DFT results

Cr$_{6}$Cu$_{2}$CN (Fm$\bar{3}$m, no. 225), biaxially strained by +3.6% in the (111) plane by CHGNet 0.3.0 (machine-learned potential) => energy relative to the unstrained structure 16.63 meV per atom, avg. in-plane stress (+ = tension) 6.441 GPa
ordered Sn$_{0.25}$Ge$_{0.75}$O$_{2}$ (C2/m, no. 12), (001) in-plane biaxial strain of +1%, no out-of-plane cell relaxation by rigid-ion Morse (force field) => energy relative to the unstrained structure 3.803 meV per atom, avg. in-plane stress (+ = tension) 5.975 GPa
tungstic oxide (Pm$\bar{3}$m, no. 221), biaxially strained by +1.5% in the (110) plane by r²SCAN => energy relative to the unstrained structure 8.073 meV per atom, avg. in-plane stress (+ = tension) 6.631 GPa
BaPbSn$_{2}$O$_{6}$ (Amm2, no. 38), biaxially strained by -1.6% in the (001) plane by PET-OMat-S (machine-learned potential) => energy relative to the unstrained structure 6.491 meV per atom, avg. in-plane stress (+ = tension) -4.617 GPa